DFT results

Task: estimate the r²SCAN result for Ni4Co3Hf2 in C2/m, monoclinic (-2.4% biaxial strain in (010), no Poisson relaxation).
Answer: avg. NN distance rNN 2.376 Å, shortest Ni–X distance (X in the first shell) 2.327 Å and maximum first-shell Ni–neighbour separation r_max 2.744 Å